Q: What does r2SCAN give for ordered W₀.₅Mo₀.₅Al₅ (space group P312, trigonal) (at 4 GPa)?
A: The DOS near EF (about ±0.4 eV) is 0.170 states/eV per atom.

Q: What does revTPSS give for Hf₃Mo₃CN₅ (space group P3m1, trigonal)?
A: The DOS near EF (about ±0.4 eV) is 0.493 states/eV per atom.

Q: What does PBEsol give for Hf5NbN6 (space group P-3m1) (-1% biaxial strain in the (0001) plane)?
A: The DOS near EF (about ±0.4 eV) is 0.314 states/eV per atom.

Task: estimate the PBEsol result for the hafnium ruthenium vanadium oxide Hf₂RuVO₈ (space group Cmm2, orthorhombic) (remark: doubtful: the average over energy may be far from the value at the Fermi level itself, and can even change the other way).
Answer: DOS near EF (about ±0.4 eV) 0.373 states/eV per atom and DOS spin polarization near EF -39.74 %

Task: estimate the WC result for the lithium titanium oxide Li₇TiO₆ (space group R3, rhombohedral).
Answer: DOS near EF (about ±0.4 eV) 0.371 states/eV per atom

Experimentally, unstrained Fe (γ (fcc), Fm-3m) has an ordered moment of 0.7 μB (for Fe, approximate, metastable γ-Fe at low temperature).
Task: estimate the LDA result for Fe (iron) (space group I4/mmm, tetragonal) (+2.4% uniaxial strain along [001]).
Answer: DOS near EF (about ±0.4 eV) 1.610 states/eV per atom, ω_max(Γ) of the simulation cell 218.2 1/cm and largest on-site spin moment 0.000 Bohr magnetons

Task: estimate the PBE+D3(BJ) result for the tungsten rhenium sulfide W₃ReS₈ (space group P6̄m2, hexagonal) (at 1.5 GPa).
Answer: DOS near EF (about ±0.4 eV) 0.246 states/eV per atom

Task: estimate the PBE result for δ-MoN (space group P63mc).
Answer: DOS near EF (about ±0.4 eV) 0.398 states/eV per atom

Q: What does r2SCAN give for Cr3P (space group I-42m) (-3% biaxial strain in the (110) plane)?
A: The DOS near EF (about ±0.4 eV) is 0.908 states/eV per atom.

Q: What does PBE+D3(BJ) give for ordered SnMoSe₃.₅Te₀.₅ (space group Pm, monoclinic)?
A: The DOS near EF (about ±0.4 eV) is 0.255 states/eV per atom.

Q: What does PBE give for ZrSi₅C₂Ge₄ (space group Cm, monoclinic) (remark: doubtful)?
A: The DOS near EF (about ±0.4 eV) is 0.121 states/eV per atom.

Task: estimate the LDA result for the iron cobalt sulfide Fe₃Co₃S₈ (space group R3̄m, rhombohedral).
Answer: DOS near EF (about ±0.4 eV) 0.860 states/eV per atom, DOS spin polarization near EF -28.48 % and largest on-site spin moment 1.371 Bohr magnetons

Task: estimate the PBE+D3 result for Si₈C₇Ge (space group Pm, monoclinic).
Answer: DOS near EF (about ±0.4 eV) 0.081 states/eV per atom

Q: What does PBE give for the vanadium niobium oxide VNbO₄ (space group Pmmm, orthorhombic) (no spin)?
A: The DOS near EF (about ±0.4 eV) is 0.787 states/eV per atom and the energy relative to the solution obtained from ferromagnetic initial spins is 272.9 meV per V atom.

Q: What does r2SCAN give for the tantalum vanadium oxide TaV₃O₈ (space group Amm2, orthorhombic) (-0.5% uniaxial strain along [010])?
A: The DOS near EF (about ±0.4 eV) is 0.298 states/eV per atom, the DOS spin polarization near EF is 99.90 % and the largest on-site spin moment is 1.691 Bohr magnetons.

Task: estimate the PBE+D3(BJ) result for ZrMo3Se3Te5 (space group Pm).
Answer: DOS near EF (about ±0.4 eV) 0.466 states/eV per atom

Task: estimate the PBE result for klockmannite copper(II) selenide (space group P6₃/mmc, hexagonal).
Answer: DOS near EF (about ±0.4 eV) 0.360 states/eV per atom

Q: What does WC give for the Nb-Sn compound NbSn₂ (space group Fddd, orthorhombic) (-0.5% uniaxial strain along [010])?
A: The DOS near EF (about ±0.4 eV) is 0.513 states/eV per atom.

Q: What does PBEsol give for the titanium cobalt nickel silicide TiCo₂NiSi₂ (space group Pmc2₁, orthorhombic) (-1.5% uniaxial strain along [100])?
A: The DOS near EF (about ±0.4 eV) is 0.672 states/eV per atom, the energy relative to the unstrained structure is 1.096 meV atom⁻¹ and the axial stress under uniaxial loading (tensile positive) is -2.236 GPa.

Q: What does PBEsol give for TaW2Mo2C5 (space group P3m1) (+4.5% shear strain between [0001] and [1-100])?
A: The DOS near EF (about ±0.4 eV) is 0.292 states/eV per atom, the energy relative to the unstrained structure is 16.48 meV atom⁻¹ and the stress in shear is 11.10 GPa.

Task: estimate the LDA result for AlB₅Sb₆ (space group P6̄m2, hexagonal) (remark: doubtful).
Answer: DOS near EF (about ±0.4 eV) 0.279 states/eV per atom

Q: What does PBEsol give for the Ag-Co-Sn compound Ag₂Co₇Sn₃ (space group P3m1, trigonal)?
A: The DOS near EF (about ±0.4 eV) is 1.157 states/eV per atom, the DOS spin polarization near EF is -59.66 % and the largest on-site spin moment is 1.615 Bohr magnetons.

Q: What does PBEsol give for the gallium indium arsenide GaIn₂As₃ (space group Cmcm, orthorhombic)?
A: The DOS near EF (about ±0.4 eV) is 0.488 states/eV per atom.

Q: What does r2SCAN give for LiNbO₂ (lithium niobite) (space group P6̄m2, hexagonal)?
A: The DOS near EF (about ±0.4 eV) is 0.438 states/eV per atom.